First-principles data

| Formula | System | Method | Shortest non-bonded adsorbate I to surface S distance [Å] | Largest change in I-Si bond length on adsorption [Å] | Largest change in Si-H bond length on adsorption [Å] |
|---|---|---|---|---|---|
| adsorbed SiH$_{2}$I$_{2}$ on an unsupported MoS$_{2}$ monolayer | coverage 0.72 per nm², intact | r²SCAN+rVV10 | 3.88 | 0.003 | 0.002 |